Computed values

[r2SCAN] HfN₃Zr₂(110) (#139), slab thickness = 6.8 Å: density of electronic states g(E) within roughly 0.2 eV on either side of the Fermi level = 0.326 states/eV per atom
[LDA] C₈Rb(101̄0) (#191), slab thickness = 8.6 Å: density of electronic states g(E) within roughly 0.2 eV on either side of the Fermi level = 0.578 states/eV per atom
[PBE] Al₃NiRu(110) (#107), slab thickness = 8.6 Å: density of electronic states g(E) within roughly 0.2 eV on either side of the Fermi level = 0.442 states/eV per atom
[WC] rock-salt MnO (Fm-3m), (001) surface, 17.4 Å film (remark: not the ground state): density of electronic states g(E) within roughly 0.2 eV on either side of the Fermi level = 0.483 states/eV per atom, DOS spin polarization near E_F = 24.34 %, highest spin moment of any atom = 4.161 Bohr magnetons
[LDA] CuTi, (100) thin film, about 8 Å thick, with silver in place of the outermost copper: density of electronic states g(E) within roughly 0.2 eV on either side of the Fermi level = 1.105 states/eV per atom
[PBE] W4Ag (Fmmm), (010) surface, 8.9 Å film: density of electronic states g(E) within roughly 0.2 eV on either side of the Fermi level = 0.790 states/eV per atom
[PBEsol] Al₆Ni (#166): density of electronic states g(E) within roughly 0.2 eV on either side of the Fermi level = 0.394 states/eV per atom
[PBE] GeRe₂Si (#4): density of electronic states g(E) within roughly 0.2 eV on either side of the Fermi level = 0.714 states/eV per atom
[r2SCAN] C₃Nb₂Ta (#71): density of electronic states g(E) within roughly 0.2 eV on either side of the Fermi level = 0.322 states/eV per atom
[PBE] HfNiPZr(010) (#11), slab thickness = 3.6 Å: density of electronic states g(E) within roughly 0.2 eV on either side of the Fermi level = 1.169 states/eV per atom
[LDA] B2 AlNi(110), slab thickness = 10.2 Å: density of electronic states g(E) within roughly 0.2 eV on either side of the Fermi level = 0.505 states/eV per atom
[LDA] Al₃Ir(010) (#12), slab thickness = 5.8 Å: density of electronic states g(E) within roughly 0.2 eV on either side of the Fermi level = 0.441 states/eV per atom
[LDA] MoSi₄W(100) (#12), slab thickness = 15.6 Å: density of electronic states g(E) within roughly 0.2 eV on either side of the Fermi level = 0.297 states/eV per atom
[vdW-DF2] NiPtSi₂(110) (#99), slab thickness = 9.2 Å: density of electronic states g(E) within roughly 0.2 eV on either side of the Fermi level = 0.226 states/eV per atom
[rev-vdW-DF2] NaCl-type LaSe(110), slab thickness = 6.4 Å: density of electronic states g(E) within roughly 0.2 eV on either side of the Fermi level = 0.720 states/eV per atom
[r2SCAN] CoFePd₂ (#47): density of electronic states g(E) within roughly 0.2 eV on either side of the Fermi level = 0.691 states/eV per atom, average Fermi velocity = 4.016 10⁵ m/s, DOS spin polarization near E_F = -63.43 %, highest spin moment of any atom = 3.336 Bohr magnetons
[WC] PdSi₂Ti(010) (#26), slab thickness = 9.5 Å: density of electronic states g(E) within roughly 0.2 eV on either side of the Fermi level = 0.556 states/eV per atom
[r2SCAN+rVV10] S₂Ta (#166), two-dimensional (2D) nanosheet, 3-layer-thick film: density of electronic states g(E) within roughly 0.2 eV on either side of the Fermi level = 0.460 states/eV per atom
[WC] TiNbSi2 (Immm), (010) surface, 8.9 Å film: density of electronic states g(E) within roughly 0.2 eV on either side of the Fermi level = 0.644 states/eV per atom
[LDA] NbO₄Ti(100) (#65), slab thickness = 13.4 Å: density of electronic states g(E) within roughly 0.2 eV on either side of the Fermi level = 0.500 states/eV per atom
[WC] Ag₂Cu, (0001) thin film, ~13 Å thick ({111} of the parent cubic lattice), outermost Ag replaced by Mg: density of electronic states g(E) within roughly 0.2 eV on either side of the Fermi level = 0.373 states/eV per atom
[PBE] hcp Ni(0001), slab thickness = 8.2 Å: density of electronic states g(E) within roughly 0.2 eV on either side of the Fermi level = 2.082 states/eV per atom, DOS spin polarization near E_F = -83.47 %, highest spin moment of any atom = 0.654 Bohr magnetons
[revPBE] CdPbPt, (110) thin film, about 9 Å thick, with mercury in place of the outermost cadmium (remark: doubtful): density of electronic states g(E) within roughly 0.2 eV on either side of the Fermi level = 0.487 states/eV per atom
[PBEsol] C40 NbSi₂(0001) (#180), slab thickness = 4.4 Å: density of electronic states g(E) within roughly 0.2 eV on either side of the Fermi level = 0.769 states/eV per atom
[PBE] TiMoN2 (P-6m2), (11-20) surface, 4.3 Å film: density of electronic states g(E) within roughly 0.2 eV on either side of the Fermi level = 0.661 states/eV per atom
[r2SCAN] CsCl-type AgLi: density of electronic states g(E) within roughly 0.2 eV on either side of the Fermi level = 0.277 states/eV per atom, average Fermi velocity = 10.75 10⁵ m/s
[WC] Ge₂NbTi(010) (#65), slab thickness = 9.4 Å: density of electronic states g(E) within roughly 0.2 eV on either side of the Fermi level = 0.673 states/eV per atom
[PBE] Ti, (10-10) film, about 13 Å thick, with Ag for the outermost Ti: density of electronic states g(E) within roughly 0.2 eV on either side of the Fermi level = 1.028 states/eV per atom, DOS spin polarization near E_F = 24.52 %, highest spin moment of any atom = 0.680 Bohr magnetons
[WC] Nb (#229): density of electronic states g(E) within roughly 0.2 eV on either side of the Fermi level = 1.541 states/eV per atom, average Fermi velocity = 5.531 10⁵ m/s
[r2SCAN] C₂NbTa(112̄0) (#187), slab thickness = 4.5 Å: density of electronic states g(E) within roughly 0.2 eV on either side of the Fermi level = 0.558 states/eV per atom
[PBEsol] Ni₂S₂Tl(101) (#139), slab thickness = 3.6 Å: density of electronic states g(E) within roughly 0.2 eV on either side of the Fermi level = 0.611 states/eV per atom
[r2SCAN] AlCSiTa(112̄0) (#160), slab thickness = 9.2 Å: density of electronic states g(E) within roughly 0.2 eV on either side of the Fermi level = 0.303 states/eV per atom